Calculated properties

| Crystal | Symmetry | Method | Result | experiment |
|---|---|---|---|---|
| BiCa2NaCl8 | P2/m | r²SCAN+rVV10 | average Bader volume of Na 9.2 Å³; average Bader volume of Ca 13.3 Å³; average Bader volume of Bi 20.3 Å³; average Bader volume of Cl 34.0 Å³ | - |
| HgBr2 | P-3m1 | r²SCAN+rVV10 shifted to the HSE06 gap | RI (long-wavelength limit) 2.23; high-frequency relative permittivity 4.97; refractive index at 589 nm 2.35; birefringence in the long-wavelength limit 0.025; Δn(589 nm) 0.014; Abbe number V_d 12 | HgBr2 (Cmc21): refractive index 1.879 (at 589 nm, least principal value) |
| InCa2NaF8 | Pmmm | DFT-r2SCAN | average Bader volume of Na 8.1 Å³; average Bader volume of Ca 11.4 Å³; average Bader volume of In 10.9 Å³; average Bader volume of F 14.2 Å³ | - |
| Bi2SeO10Te2 | C2/c | r²SCAN shifted to the HSE06 gap | n (λ = 589 nm, E at 7° to a) 2.05; refractive index for 589 nm light polarised parallel to the b-axis 2.09; 589 nm index of refraction with vibration direction nearly normal to (001) 2.17 | - |
| V2CoBaNa2O8 | P-3 | r²SCAN+U shifted to the HSE06 gap | E_onset (direct absorption, α = 1/μm) 4.01 eV; calculated blueshift of the absorption onset from the bandgap 0.34 eV; E_onset (direct absorption, α = 10/μm) 4.35 eV; direct optical absorption coefficient α at λ = 589 nm 0.00 per μm; limiting efficiency of a 0.5-micrometre-thick solar cell based on the direct absorption spectrum 0.0 % | - |
| In4Au3Ba2Sb | P-4m2 | DFT-r2SCAN | electric field gradient V_zz at Ba -3.69 ×10²¹ V/m²; quadrupole asymmetry parameter for barium 0.37; size of the Ba NMR quadrupolar coupling C_Q 21.1 MHz; highest zero-field quadrupole resonance frequency of the Ba nuclei 10.8 MHz; electric field gradient V_zz at Sb -18.3 ×10²¹ V/m²; quadrupole asymmetry parameter for antimony 0.00 | - |
| C11H13CuNO6 | P21 | r²SCAN+rVV10 | size of the Cu NMR quadrupolar coupling C_Q 67.4 MHz; highest zero-field quadrupole resonance frequency of the Cu nuclei 33.9 MHz | - |
| GdYbSe3 | Cmcm | DFT-HSE06 | calculated band gap 0.97 eV | - |